Calculated properties

HSE predicts that Y₄CuAuZn₂ in Pmm2, #25 (with the lattice vectors of Y₄CdAuZn₂) has a density of states within about 0.2 eV of the Fermi energy of 0.512 states/eV per atom.
AM05 predicts that Nb₅Pb in Cmmm, #65 has a density of states within about 0.2 eV of the Fermi energy of 0.856 states/eV per atom.
HSE gives TiTaNb in P3m1, #156 a density of states within about 0.2 eV of the Fermi energy of 0.985 states/eV per atom and a Fermi-surface average of vF of 3.975 10⁵ m/s.
MS-PBEl gives MgRh₄Al₃ in Cmmm, #65 (+1% biaxial strain parallel to (001)) a density of states within about 0.2 eV of the Fermi energy of 0.175 states/eV per atom.
SCAN+rVV10 predicts that NiCuAl4 in P3m1 has a density of states within about 0.2 eV of the Fermi energy of 0.319 states/eV per atom.
r²SCAN predicts that SnGe₄C in Cm, #8 has a density of states within about 0.2 eV of the Fermi energy of 0.088 states/eV per atom.
vdW-DF-cx predicts that Pd₂Ni₃In₂ in C2/m, #12 has a density of states within about 0.2 eV of the Fermi energy of 0.718 states/eV per atom.
HSE predicts that Au₄Cu₃Zn in I4/mmm, #139 has a density of states within about 0.2 eV of the Fermi energy of 0.247 states/eV per atom.
r²SCAN predicts that CrFe2Ru in I-4m2 (remark: doubtful) has a density of states within about 0.2 eV of the Fermi energy of 0.814 states/eV per atom, a Fermi-surface average of vF of 3.196 10⁵ m/s, a spin polarization near EF of -41.91 % and a highest spin moment of any atom of 2.645 μB.
r²SCAN predicts that UIrGa₅ in P4/mmm, #123 (+0.5% axial strain in the [100] direction) has a density of states within about 0.2 eV of the Fermi energy of 0.421 states/eV per atom, a total energy per atom referenced to zero strain of 0.295 meV atom⁻¹ and a stress along the uniaxial loading direction (positive for tension) of 1.056 GPa.
SG4 predicts that Nb₂CoCu in I4/mmm, #139 has a density of states within about 0.2 eV of the Fermi energy of 0.900 states/eV per atom.
r2SCAN-L gives PtAlIn in P4/nmm, #129 (+2.25% axial strain in the [100] direction) a density of states within about 0.2 eV of the Fermi energy of 0.394 states/eV per atom and a stress along the uniaxial loading direction (positive for tension) of 2.122 GPa.
OFR2 predicts that Pd₇Ge in Fm3̄m, #225 has a density of states within about 0.2 eV of the Fermi energy of 1.268 states/eV per atom.
OFR2 predicts that ScNi₂Pt₂Au in Imm2, #44 has a density of states within about 0.2 eV of the Fermi energy of 0.792 states/eV per atom.
HSEsol predicts that Fe₂Ir₂Pd₃ in R3m, #160 has a density of states within about 0.2 eV of the Fermi energy of 0.505 states/eV per atom, a spin polarization near EF of -39.61 % and a highest spin moment of any atom of 3.498 μB.
GGA-PBEsol predicts that Sn₂Si₄GeC in Pm, #6 (under +2.25% shear between [001] and [010]) has a density of states within about 0.2 eV of the Fermi energy of 0.134 states/eV per atom, a total energy per atom referenced to zero strain of 1.516 meV atom⁻¹ and a stress in shear of 1.048 GPa.
GGA-PBEsol predicts that Rh₃Co₄Ni in Pm, #6 (remark: doubtful) has a density of states within about 0.2 eV of the Fermi energy of 1.321 states/eV per atom.
r2SCAN+rVV10 predicts that Nb₄ZrFe₅ in P4/mmm, #123 (at a pressure of 6 GPa) has a density of states within about 0.2 eV of the Fermi energy of 0.752 states/eV per atom, a spin polarization near EF of 46.32 % and a highest spin moment of any atom of 1.690 μB.
r2SCAN+SOC gives WC-type MoN in P-6m2 a density of states within about 0.2 eV of the Fermi energy of 0.538 states/eV per atom.
r2SCAN+rVV10 gives Y₂CrPt₃Si₄ in P4̄m2, #115 a density of states within about 0.2 eV of the Fermi energy of 0.347 states/eV per atom, a spin polarization near EF of -7.68 % and a highest spin moment of any atom of 2.825 μB.
HSE gives NiSbSe4 in C2/m a density of states within about 0.2 eV of the Fermi energy of 0.460 states/eV per atom.
vdW-DF3-opt2 predicts that L12 Pt₃Ag in Pm3̄m, #221 (+1% axial strain in the [110] direction) (remark: doubtful) has a density of states within about 0.2 eV of the Fermi energy of 0.936 states/eV per atom.
HSE predicts that body-centered cubic Ag has a density of states within about 0.2 eV of the Fermi energy of 0.242 states/eV per atom and a Fermi-surface average of vF of 16.17 10⁵ m/s.
GGA-PBEsol gives TiRuNi₃Al₃ in Amm2, #38 a density of states within about 0.2 eV of the Fermi energy of 0.623 states/eV per atom.